DFT results

HSE06 run on corundum (Al2O3), (Ge_Al + H_i) complex, charge +1, spin 1/2, about C1 symmetry, nucleus: O with 3 Al at 1.85 to 1.99 Å and 1 Ge at 1.93 Å, 1.93 Å from the atom with the most spin (remark: this charge is never the stable one; the sign means little, as η is near 1) finished: oxygen-17 quadrupole coupling constant (QCC) = -2.70 MHz, η_Q = 0.94
r2SCAN on HSE06 geometries run on monoclinic O2Zr in P21/c, (N_O + V_O) complex, charge 0, spin 1/2, on the O site with 4 Zr at a mean 2.21 Å and the O site with 3 Zr at a mean 2.09 Å, about C1 symmetry, nucleus: O with 4 Zr at 2.17 to 2.29 Å, 6.12 Å from the atom with the most spin finished: oxygen-17 quadrupole coupling constant (QCC) = -0.87 MHz, net unpaired spin inside the atomic Voronoi polyhedron = 0.008 electrons
r2SCAN on HSE06 geometries run on β-Ga2O3 in C2/m, Cu on Ga's site, charge +1, spin 3/2, on the Ga site with 6 O at a mean 2.00 Å, about Cs symmetry, nucleus: O with 2 Ga at 1.93 Å and 1 Cu at 2.03 Å, 2.03 Å from the atom with the most spin finished: oxygen-17 quadrupole coupling constant (QCC) = -4.19 MHz, net unpaired spin inside the atomic Voronoi polyhedron = 0.592 electrons
r2SCAN on HSE06 geometries run on alpha-quartz O2Si in P3221, (Sn_Si + H_i) complex, charge 0, spin 1/2, about C1 symmetry, nucleus: O with 1 Si at 1.59 Å and 1 Sn at 1.94 Å, 1.94 Å from the atom with the most spin finished: oxygen-17 quadrupole coupling constant (QCC) = -4.95 MHz, net unpaired spin inside the atomic Voronoi polyhedron = 0.113 electrons
r2SCAN on HSE06 geometries run on 4H-CSi, (B_Si + O_i) complex, 4H polytype, charge 0, spin 1/2, on the hexagonal site of Si, about C1 symmetry, nucleus: O with 1 B at 1.38 Å and 1 C at 1.44 Å, part of the defect, 2.29 Å from the atom with the most spin finished: oxygen-17 quadrupole coupling constant (QCC) = -9.82 MHz, net unpaired spin inside the atomic Voronoi polyhedron = 0.070 electrons
r2SCAN on HSE06 geometries run on baddeleyite-type HfO2, Mn_Hf center, charge +2, spin 5/2, about C1 symmetry, nucleus: O with 1 Mn at 2.05 Å and 2 Hf at 2.29 to 2.39 Å, 2.05 Å from the atom with the most spin finished: oxygen-17 quadrupole coupling constant (QCC) = -10.1 MHz, net unpaired spin inside the atomic Voronoi polyhedron = 0.767 electrons
r2SCAN on HSE06 geometries run on GaInO4Zn in P2/m, V_Zn center, Ga and Zn ordered in rows, charge +1, spin 1/2, about C1 symmetry, nucleus: O with 2 Ga at 1.82 to 1.99 Å and 1 Zn at 1.92 Å, 2.93 Å from the atom with the most spin (remark: the state is in doubt) finished: oxygen-17 quadrupole coupling constant (QCC) = 3.39 MHz, net unpaired spin inside the atomic Voronoi polyhedron = 0.027 electrons
PBEsol on HSE06 geometries run on hafnon (HfO4Si), (N_O + H_i) complex, charge -1, spin 1/2, about C1 symmetry, nucleus: O with 1 Si at 1.61 Å and 2 Hf at 2.18 Å, 2.18 Å from the atom with the most spin (remark: this charge is never the stable one; not a gapped ground state in this method; the sign means little, as η is near 1) finished: oxygen-17 quadrupole coupling constant (QCC) = -2.46 MHz
r2SCAN on HSE06 geometries run on hexagonal La2O3, C_O center, charge -1, spin 1/2, on the O site with 6 La at a mean 2.73 Å, about D3d symmetry, nucleus: O with 4 La at 2.35 to 2.39 Å, 3.2 Å from the atom with the most spin, mean of 6 alike finished: oxygen-17 quadrupole coupling constant (QCC) = 0.13 MHz, net unpaired spin inside the atomic Voronoi polyhedron = 0.008 electrons
r2SCAN on HSE06 geometries run on bixbyite O3Y2, F_O center, charge 0, spin 1/2, about C1 symmetry, nucleus: O with 4 Y at 2.21 to 2.29 Å, 2.21 Å from the atom with the most spin (remark: this charge is never the stable one) finished: oxygen-17 quadrupole coupling constant (QCC) = 0.85 MHz, net unpaired spin inside the atomic Voronoi polyhedron = 0.059 electrons
r2SCAN on HSE06 geometries run on bixbyite In2O3 in Ia-3, Fe_In center, charge +2, spin 3/2, on the In site with 6 O at a mean 2.18 Å, about S6 symmetry, nucleus: O with 1 Fe at 1.91 Å and 3 In at 2.25 to 2.33 Å, 1.91 Å from the atom with the most spin, mean of 6 alike finished: oxygen-17 quadrupole coupling constant (QCC) = -5.86 MHz, net unpaired spin inside the atomic Voronoi polyhedron = 0.011 electrons
r2SCAN on HSE06 geometries run on wurtzite OZn, Cr_Zn center, charge +2, spin 1, about C3v symmetry, nucleus: O with 4 Zn at 1.94 to 1.99 Å, 3.77 Å from the atom with the most spin, mean of 3 alike finished: oxygen-17 quadrupole coupling constant (QCC) = 0.36 MHz, net unpaired spin inside the atomic Voronoi polyhedron = 0.000 electrons
r2SCAN on HSE06 geometries run on anatase (O2Ti), Fe_Ti center, charge +2, spin 2, about Cs symmetry, nucleus: O with 1 Fe at 1.90 Å and 2 Ti at 2.16 to 2.33 Å, 1.9 Å from the atom with the most spin (remark: a lower, rearranged state exists) finished: oxygen-17 quadrupole coupling constant (QCC) = -10.7 MHz, net unpaired spin inside the atomic Voronoi polyhedron = 0.814 electrons
r2SCAN on HSE06 geometries run on HfO4Zr in Pc, Ge_Hf center, polar orthorhombic phase, Hf and Zr in alternate (001) planes, charge -1, spin 1/2, about C1 symmetry, nucleus: O with 1 Hf at 2.09 Å, 2 Zr at 2.10 to 2.22 Å and 1 Ge at 2.39 Å, 2.39 Å from the atom with the most spin (remark: this charge is never the stable one) finished: oxygen-17 quadrupole coupling constant (QCC) = -0.96 MHz, net unpaired spin inside the atomic Voronoi polyhedron = 0.045 electrons
r2SCAN on HSE06 geometries run on tetragonal GeO2, V_Ge center, charge -1, spin 1/2, about Cs symmetry, nucleus: O with 1 O at 1.33 Å and 2 Ge at 1.93 to 2.03 Å, 1.33 Å from the atom with the most spin (remark: the state is in doubt) finished: oxygen-17 quadrupole coupling constant (QCC) = -12.6 MHz, net unpaired spin inside the atomic Voronoi polyhedron = 0.159 electrons
r2SCAN on HSE06 geometries run on Si2N2O in Cmc21, O on N's site, charge 0, spin 1/2, about C1 symmetry, nucleus: O with 2 Si at 1.62 to 1.63 Å, 4.4 Å from the atom with the most spin (remark: this charge is never the stable one) finished: oxygen-17 quadrupole coupling constant (QCC) = -5.26 MHz, net unpaired spin inside the atomic Voronoi polyhedron = 0.005 electrons